First-principles data

Mo3Al (Pm-3n), Na migration by the vacancy mechanism, on Mo's site, paired with a vacancy of Mo; r²SCAN; Bader charge of Na (at the transition state): 0.71 e; magnetic moment of Na (at the transition state): 0 μB; relaxation volume (at the transition state): 3.7 Å³; shortest Na-Mo distance (at the transition state): 2.57 Å; shortest Na-Al distance (at the transition state): 2.72 Å